- NiFe [R-3m]: DFT (PBEsol) average Fermi velocity 2.951 10⁵ m/s, maximum local spin moment 2.449 Bohr magnetons [expt.: Fe0.5Ni0.5 (alloy, Fm-3m): ordered moment = 2.54 μB (single crystal, for Fe, 300 K, disordered, neutron scattering)]
- AuAg [P-6m2]: DFT (PBEsol) average Fermi velocity 12.46 10⁵ m/s
- cubic Au3Cd [Pm-3m]: PW91 (remark: doubtful) average Fermi velocity 11.32 10⁵ m/s
- MnCoAlSi [F-43m]: DFT (PBEsol) average Fermi velocity 3.161 10⁵ m/s
- Co3Fe [Pm-3m]: DFT (PBEsol) average Fermi velocity 3.209 10⁵ m/s, spin polarization near EF -66.38 %, maximum local spin moment 2.575 Bohr magnetons
- orthorhombic BaSi [Cmcm]: DFT (LDA) (remark: doubtful) average Fermi velocity 3.209 10⁵ m/s
- rhombohedral ZrBr [R-3m]: rev-vdW-DF2 average Fermi velocity 1.748 10⁵ m/s
- PdAu [R-3m]: DFT (r2SCAN) average Fermi velocity 5.528 10⁵ m/s
- orthorhombic CaSn [Cmcm]: DFT (PBEsol) (remark: doubtful) average Fermi velocity 3.898 10⁵ m/s
- double hexagonal close-packed La: AM05 (remark: doubtful) average Fermi velocity 2.515 10⁵ m/s
- L12 LaPd3: optB88-vdW average Fermi velocity 7.339 10⁵ m/s
- CrB-type CaSi [Cmcm]: DFT (PBEsol) (remark: doubtful) average Fermi velocity 3.463 10⁵ m/s
- hcp Cd [P63/mmc]: PBEsol+D3(BJ) average Fermi velocity 12.53 10⁵ m/s
- trigonal InGaNSb [P3m1]: DFT (PBEsol) (remark: doubtful) average Fermi velocity 4.416 10⁵ m/s
- tetragonal TiAg [P4/nmm]: DFT (r2SCAN) (remark: doubtful) average Fermi velocity 4.549 10⁵ m/s
- cubic GdLi [Pm-3m]: PW91 average Fermi velocity 3.653 10⁵ m/s, maximum local spin moment 8.084 Bohr magnetons